DFT results

Task: estimate the r2SCAN-D4/SMD//B3LYP-D4 result for the aqueous oxidation of the Ge-Ge bond of GeH2(GeH3)-GeH3 (a cluster model of germanium) by H2O2 with NH3 (3 additional explicit water molecules, 1 M preassociated etchant, single-step oxidation) (remark: this method missed its lab check; ωB97M-V's barriers for Ge and SiGe are far above those from measured etch rates).
Answer: Gibbs free energy barrier at 25 °C (largest rise from the reactants or any preceding minimum) 103.5 kJ mol⁻¹ and log10 of the reaction rate per bond in 1/s from the Eyring equation at 25 °C with the preassociated etchant complex at 1 M -5.3

Task: estimate the PBE0-D3(BJ)/SMD//B3LYP-D4 result for the breaking of the Si-O bond in SiF$_{3}$-OB(OH)$_{3}$⁻ (a model cluster for borosilicate glass) by OH⁻ in aqueous solution (microsolvated by 3 extra waters, 1 mol/L etchant, associative route) (remark: this method missed its lab check; continuum solvation is poor at so high a charge).
Answer: Gibbs free energy barrier at 25 °C (largest rise from the reactants or any preceding minimum) 60.8 kJ mol⁻¹ and log10 of the pseudo-first-order Eyring rate constant per bond in s⁻¹ at 25 °C and 1 mol/L etchant 2.1

Task: estimate the r2SCAN-D4/SMD//B3LYP-D4 result for the aqueous cleavage of the Si-N bond of Si(NH2)F2-N(SiH3)2 (a cluster model of silicon nitride) by water (helped by H3PO4) (3 further explicit waters, etchant at 1 mol/L, an alternative to the lowest path found, associative path) (remark: this method missed its lab check; ωB97M-V's Si-N barriers are far below those from measured etch rates).
Answer: Gibbs free energy barrier at 25 °C (largest rise from the reactants or any preceding minimum) 52.7 kJ mol⁻¹

Task: estimate the PBE0-D3(BJ)/SMD//B3LYP-D4 result for the aqueous cleavage of the Si-O bond of SiF3-OH by OH⁻ (3 additional explicit H₂O, etchant at 1 mol L⁻¹, alternative pathway (associative) rather than the lowest found) (remark: this method missed its lab check).
Answer: Gibbs free energy barrier at 25 °C (largest rise from the reactants or any preceding minimum) 65.8 kJ mol⁻¹

Task: estimate the LC-ωPBE-D3(BJ)/SMD//B3LYP-D4 result for Si–Cl bond cleavage in SiH$_{3}$-Cl by OH⁻ in aqueous solution (adduct-free direct pathway, 1 M etchant, 3 added explicit waters) (remark: this method missed its lab check; rough, as its top isn't a saddle).
Answer: Gibbs free energy barrier at 25 °C (largest rise from the reactants or any preceding minimum) 33.5 kJ mol⁻¹ and log10 of the pseudo-first-order Eyring rate constant per bond in s⁻¹ at 25 °C and 1 mol/L etchant 6.9

Q: What does r2SCAN-D4/SMD//B3LYP-D4 give for the aqueous cleavage of the Si-C bond of SiF-CH2 at a corner of the cage Si4(CH2)6, whose other corners bear H (a cluster model of SiC) by HF2⁻ (microsolvated by 3 extra waters, 1 mol/L etchant, associative route) (remark: this method missed its lab check)?
A: The Gibbs free energy barrier at 25 °C (largest rise from the reactants or any preceding minimum) is 149.6 kJ mol⁻¹ and the log10 of the pseudo-first-order Eyring rate constant per bond in s⁻¹ at 25 °C and 1 mol/L etchant is -13.4.

Task: estimate the r2SCAN-D4/SMD//B3LYP-D4 result for aqueous-phase Si–N bond breaking by HF in silicon nitride modeled by the Si(NH$_{2}$)$_{3}$-NHSiF$_{3}$ cluster (microsolvated by 3 extra waters, 1 mol/L etchant, associative route) (remark: this method missed its lab check; probably overstates the barrier, as another protonated group would leave first; ωB97M-V's Si-N barriers are far below those from measured etch rates).
Answer: Gibbs free energy barrier at 25 °C (largest rise from the reactants or any preceding minimum) 81.1 kJ mol⁻¹ and log10 of the pseudo-first-order Eyring rate constant per bond in s⁻¹ at 25 °C and 1 mol/L etchant -1.4

Q: What does LC-ωPBE-D3(BJ)/SMD//B3LYP-D4 give for the aqueous cleavage of the Si-Si bond of SiH3-SiH3 (a cluster model of silicon) by HF2⁻ with NH4⁺ (with 3 extra water molecules treated explicitly, 1 mol L⁻¹ preassembled etchant, via an associative pathway) (remark: this method missed its lab check)?
A: The Gibbs free energy barrier at 25 °C (largest rise from the reactants or any preceding minimum) is 114.7 kJ mol⁻¹ and the log10 of the reaction rate per bond in 1/s from the Eyring equation at 25 °C with the preassociated etchant complex at 1 M is -7.3.

Task: estimate the ωB97M-V/C-PCM//B3LYP-D4 result for the rupture of the Si–N linkage upon HF$_{2}$⁻ attack on Si(NH$_{2}$)$_{2}$F–NHSiH$_{3}$ (a molecular model of silicon nitride) in aqueous media (1 M etchant plus 2 more explicit water molecules, associative channel, second alternative to the lowest channel identified) (remark: this method missed its lab check; ωB97M-V's Si-N barriers are far below those from measured etch rates).
Answer: Gibbs free energy barrier at 25 °C (largest rise from the reactants or any preceding minimum) 63.6 kJ mol⁻¹

Q: What does ωB97M-V/C-PCM//B3LYP-D4 give for the aqueous cleavage of the Si-Si bond of Si(SiH3)(CH3)(OH)-SiH3 (a cluster model of silicon with carbon) by HF (adduct-free direct alternative to the lowest reaction path identified, at 1 M etchant with 3 more explicit waters) (remark: this method missed its lab check)?
A: The Gibbs free energy barrier at 25 °C (largest rise from the reactants or any preceding minimum) is 102.1 kJ mol⁻¹.

Task: estimate the ωB97M-V/C-PCM//B3LYP-D4 result for the aqueous cleavage of the Si-O bond of SiF3-OSO2OH (a cluster model of SiO2 in sulfuric acid) by H3PO4 (3 additional explicit H₂O, etchant at 1 mol L⁻¹, alternative pathway (associative) rather than the lowest found) (remark: this method missed its lab check).
Answer: Gibbs free energy barrier at 25 °C (largest rise from the reactants or any preceding minimum) 46.2 kJ mol⁻¹

Q: What does LC-ωPBE-D3(BJ)/SMD//B3LYP-D4 give for the aqueous oxidation of the Si-Si bond of SiH(GeH3)(SiH3)-SiH3 (a cluster model of SiGe) by peracetic acid (3 additional explicit water molecules, 1 M etchant, single-step oxidation) (remark: this method missed its lab check)?
A: The Gibbs free energy barrier at 25 °C (largest rise from the reactants or any preceding minimum) is 131.2 kJ mol⁻¹ and the log10 of the pseudo-first-order Eyring rate constant per bond in s⁻¹ at 25 °C and 1 mol/L etchant is -10.2.

Task: estimate the LC-ωPBE-D3(BJ)/SMD//B3LYP-D4 result for the cleavage of the In–Sb bond by HCl in water for the InCl$_{2}$(H$_{2}$O)-SbH$_{2}$ cluster model of InSb (1 M pre-complexed etchant, +3 explicit H2O, new metal-ligand bond forms first) (remark: this method missed its lab check; the metal has fewer neighbors than in many solids, so may react far more easily than its film; the metal may hold too few waters; ωB97M-V's barriers on metals are below measured ones).
Answer: Gibbs free energy barrier at 25 °C (largest rise from the reactants or any preceding minimum) 63.5 kJ mol⁻¹ and log10 of the reaction rate per bond in 1/s from the Eyring equation at 25 °C with the preassociated etchant complex at 1 M 1.7

Task: estimate the LC-ωPBE-D3(BJ)/SMD//B3LYP-D4 result for the aqueous cleavage of the Si-Ge bond of Si(GeH3)2(OH)-GeH3 (a cluster model of SiGe) by water (3 further explicit waters, in pure water, an alternative to the lowest path found, direct path with no adduct) (remark: this method missed its lab check; ωB97M-V's barriers for Ge and SiGe are far above those from measured etch rates).
Answer: Gibbs free energy barrier at 25 °C (largest rise from the reactants or any preceding minimum) 101.3 kJ mol⁻¹

Task: estimate the LC-ωPBE-D3(BJ)/SMD//B3LYP-D4 result for the aqueous cleavage of the Sn-O bond of Sn(CH3)(OH)2-OSn(OH)2CH3 (a cluster model of a tin-oxo resist) by H2O2 (keeping its O-O bond) (explicit solvation by 3 further H2O, 1 mol dm⁻³ etchant, mechanism in which the metal first coordinates the new ligand) (remark: this method missed its lab check; the metal has fewer neighbors than in many solids, so may react far more easily than its film; the metal may hold too few waters; ωB97M-V's barriers on metals are below measured ones; forms with a further bridge, which can be much lower, were left out).
Answer: Gibbs free energy barrier at 25 °C (largest rise from the reactants or any preceding minimum) 22.6 kJ mol⁻¹ and log10 of the pseudo-first-order Eyring rate constant per bond in s⁻¹ at 25 °C and 1 mol/L etchant 8.8

Task: estimate the PBE0-D3(BJ)/SMD//B3LYP-D4 result for the aqueous cleavage of the Ti-N bond of Ti(OOH)(OH)2-NHTi(OH)3 (a cluster model of titanium nitride in peroxide) by HF with H3O⁺ (3 additional explicit water molecules, 1 M pre-associated etchant, alternative to the lowest pathway found, incoming group binds to the metal first) (remark: this method missed its lab check; rough, as a constrained structure stands in for a saddle; the metal has fewer neighbors than in many solids, so may react far more easily than its film; the metal may hold too few waters; ωB97M-V's barriers on metals are below measured ones; forms with a further bridge, which can be much lower, were left out).
Answer: Gibbs free energy barrier at 25 °C (largest rise from the reactants or any preceding minimum) 41.1 kJ mol⁻¹

Q: What does ωB97M-V/C-PCM//B3LYP-D4 give for Si–O bond cleavage by HF in the low-k organosilicate cluster model Si(CH$_{3}$)$_{3}$-OSiH$_{3}$ in aqueous solution (microsolvated by 3 extra waters, 1 mol/L etchant, associative route) (remark: this method missed its lab check)?
A: The Gibbs free energy barrier at 25 °C (largest rise from the reactants or any preceding minimum) is 121.8 kJ mol⁻¹ and the log10 of the pseudo-first-order Eyring rate constant per bond in s⁻¹ at 25 °C and 1 mol/L etchant is -8.5.

Q: What does ωB97M-V/C-PCM//B3LYP-D4 give for the aqueous cleavage of the Sn-O bond of Sn(OH)3-OSn(OH)3 (a cluster model of SnO2) by two HF (3 further explicit waters, etchant at 1 mol/L, its parts already together, an alternative to the lowest path found, a path on which the metal first binds the new group) (remark: this method missed its lab check; the metal has fewer neighbors than in many solids, so may react far more easily than its film; the metal may hold too few waters; ωB97M-V's barriers on metals are below measured ones; forms with a further bridge, which can be much lower, were left out)?
A: The Gibbs free energy barrier at 25 °C (largest rise from the reactants or any preceding minimum) is 76.6 kJ mol⁻¹.

Task: estimate the PBE0-D3(BJ)/SMD//B3LYP-D4 result for the aqueous cleavage of the B-O bond of [B(OH)F2-OSiH3]⁻ (a cluster model of borosilicate glass) by HF with H3O⁺ (3 further explicit waters, etchant at 1 mol/L, its parts already together, dissociative path) (remark: this method missed its lab check).
Answer: Gibbs free energy barrier at 25 °C (largest rise from the reactants or any preceding minimum) 47.6 kJ mol⁻¹ and log10 of the reaction rate per bond in 1/s from the Eyring equation at 25 °C with the preassociated etchant complex at 1 M 4.5

Task: estimate the ωB97M-V/C-PCM//B3LYP-D4 result for the cleavage of the Ge–Si bond by HF in water for the GeF$_{3}$-SiH$_{3}$ cluster model of SiGe (microsolvated by 3 extra waters, 1 mol/L etchant, associative route) (remark: this method missed its lab check; ωB97M-V's barriers for Ge and SiGe are far above those from measured etch rates).
Answer: Gibbs free energy barrier at 25 °C (largest rise from the reactants or any preceding minimum) 188.9 kJ mol⁻¹ and log10 of the pseudo-first-order Eyring rate constant per bond in s⁻¹ at 25 °C and 1 mol/L etchant -20.3

Task: estimate the DLPNO-CCSD(T)/CBS//B3LYP-D4 plus ωB97M-V/SMD solvation result for the cleavage of the Si–O bond by HF in water for the Si(OSiH$_{3}$)(OH)$_{2}$-OSiH$_{3}$ cluster model of SiO$_{2}$ (microsolvated by 3 extra waters, 1 mol/L etchant, associative route) (remark: this method missed its lab check).
Answer: Gibbs free energy barrier at 25 °C (largest rise from the reactants or any preceding minimum) 67.6 kJ mol⁻¹ and log10 of the pseudo-first-order Eyring rate constant per bond in s⁻¹ at 25 °C and 1 mol/L etchant 1.0

Q: What does ωB97M-V/SMD//B3LYP-D4 give for the aqueous cleavage of the Si-O bond of Si(OSiH3)(OH)F-OSiH3 (a cluster model of SiO2) by OH⁻ (3 further explicit waters, etchant at 1 mol/L, associative path) (remark: this method missed its lab check)?
A: The Gibbs free energy barrier at 25 °C (largest rise from the reactants or any preceding minimum) is 59.3 kJ mol⁻¹, the log10 of the pseudo-first-order Eyring rate constant per bond in s⁻¹ at 25 °C and 1 mol/L etchant is 2.4 and the log_10 of the per-bond second-order Eyring rate constant (M⁻¹ s⁻¹) at 25 °C in the dilute limit is 7.4.

Q: What does r2SCAN-D4/SMD//B3LYP-D4 give for the breaking of the Si-O bond in a cluster model of SiO$_{2}$, Si(OH)$_{3}$-OSiH$_{3}$, on reaction with HF$_{2}$⁻ in the aqueous phase (microsolvated by 3 extra waters, 1 mol/L etchant, associative route) (remark: this method missed its lab check)?
A: The Gibbs free energy barrier at 25 °C (largest rise from the reactants or any preceding minimum) is 34.9 kJ mol⁻¹ and the log10 of the pseudo-first-order Eyring rate constant per bond in s⁻¹ at 25 °C and 1 mol/L etchant is 6.7.

Task: estimate the r2SCAN-D4/SMD//B3LYP-D4 result for the aqueous cleavage of the Ge-F bond of [GeF5-F]²⁻ by OH⁻ (3 additional explicit water molecules, 1 M etchant, dissociative pathway) (remark: this method missed its lab check; continuum solvation is poor at so high a charge; rough, as its top isn't a saddle).
Answer: Gibbs free energy barrier at 25 °C (largest rise from the reactants or any preceding minimum) 137.2 kJ mol⁻¹ and log10 of the pseudo-first-order Eyring rate constant per bond in s⁻¹ at 25 °C and 1 mol/L etchant -11.2

Task: estimate the ωB97M-V/C-PCM//B3LYP-D4 result for the aqueous cleavage of the Al-O bond of AlF2(H2O)-OAl(OH)2(H2O) (a cluster model of Al2O3) by water (3 further explicit waters, in pure water, hydrolysis) (remark: this method missed its lab check; the metal has fewer neighbors than in many solids, so may react far more easily than its film; the metal may hold too few waters; ωB97M-V's barriers on metals are below measured ones; forms with a further bridge, which can be much lower, were left out).
Answer: Gibbs free energy barrier at 25 °C (largest rise from the reactants or any preceding minimum) 57.0 kJ mol⁻¹ and decadic logarithm of the Eyring–Polanyi rate per bond in s⁻¹ at 25 °C in neat water 2.8

Q: What does PBE0-D3(BJ)/SMD//B3LYP-D4 give for the breaking of the silicon-silicon bond in Si(SiH$_{3}$)(OH)F-SiH$_{3}$ (a molecular model of silicon) by the HF$_{2}$⁻ ion in water (microsolvated by 3 extra waters, 1 mol/L etchant, associative route) (remark: this method missed its lab check)?
A: The Gibbs free energy barrier at 25 °C (largest rise from the reactants or any preceding minimum) is 55.3 kJ mol⁻¹ and the log10 of the pseudo-first-order Eyring rate constant per bond in s⁻¹ at 25 °C and 1 mol/L etchant is 3.1.

Task: estimate the ωB97M-V/SMD//B3LYP-D4 result for the oxidation of the Si-H bond in the SiGe cluster model Si(GeH$_{3}$)(SiH$_{3}$)(OH)-H by aqueous peracetic acid (3 further explicit waters, etchant at 1 mol/L, a second alternative to the lowest path found, one-step oxidation) (remark: this method missed its lab check; probably too high, as this functional overestimates saddles with a long O-O bond).
Answer: Gibbs free energy barrier at 25 °C (largest rise from the reactants or any preceding minimum) 130.5 kJ mol⁻¹

Q: What does LC-ωPBE-D3(BJ)/SMD//B3LYP-D4 give for Si(CH$_{3}$)$_{3}$–OSiH$_{3}$ + OH⁻(aq) (Si–O cleavage, low-k SiCOH cluster model) (microsolvated by 3 extra waters, 1 mol/L etchant, associative route) (remark: this method missed its lab check)?
A: The Gibbs free energy barrier at 25 °C (largest rise from the reactants or any preceding minimum) is 80.1 kJ mol⁻¹ and the log10 of the pseudo-first-order Eyring rate constant per bond in s⁻¹ at 25 °C and 1 mol/L etchant is -1.2.

Q: What does ωB97M-V/C-PCM//B3LYP-D4 give for HF/HCl-induced Si–O scission in Si(OH)F$_{2}$-OSiH$_{3}$ (a cluster mimicking SiO$_{2}$) in aqueous medium (with 3 extra water molecules treated explicitly, 1 mol L⁻¹ preassembled etchant, via an associative pathway) (remark: this method missed its lab check)?
A: The Gibbs free energy barrier at 25 °C (largest rise from the reactants or any preceding minimum) is 53.2 kJ mol⁻¹ and the log10 of the reaction rate per bond in 1/s from the Eyring equation at 25 °C with the preassociated etchant complex at 1 M is 3.5.

Q: What does ωB97M-V/C-PCM//B3LYP-D4 give for the aqueous cleavage of the Si-Si bond of SiF-Si at a corner of a ten-atom cage cut from silicon and capped with H, as on a (111) face (a cluster model of silicon) by F⁻ (3 additional explicit H₂O, etchant at 1 mol L⁻¹, alternative pathway (associative) rather than the lowest found) (remark: this method missed its lab check)?
A: The Gibbs free energy barrier at 25 °C (largest rise from the reactants or any preceding minimum) is 69.5 kJ mol⁻¹.

Q: What does r2SCAN-D4/SMD//B3LYP-D4 give for the aqueous oxidation of the Si-Si bond of Si(OH)-Si across the dimer of a nine-atom cage cut from Si(100) and capped with H (a cluster model of silicon) by peracetic acid (3 extra explicit H2O, [etchant] = 1 M, multistep oxidation pathway) (remark: this method missed its lab check)?
A: The Gibbs free energy barrier at 25 °C (largest rise from the reactants or any preceding minimum) is 62.1 kJ mol⁻¹ and the log10 of the pseudo-first-order Eyring rate constant per bond in s⁻¹ at 25 °C and 1 mol/L etchant is 1.9.

Q: What does ωB97M-V/SMD//B3LYP-D4 give for the breaking of the Si-O bond in a cluster model of SiO$_{2}$, Si(OH)$_{3}$-OSi(OH)$_{3}$, on reaction with HF$_{2}$⁻ in the aqueous phase (6 additional explicit H₂O, etchant at 1 mol L⁻¹, alternative pathway (associative) rather than the lowest found) (remark: this method missed its lab check)?
A: The Gibbs free energy barrier at 25 °C (largest rise from the reactants or any preceding minimum) is 45.0 kJ mol⁻¹.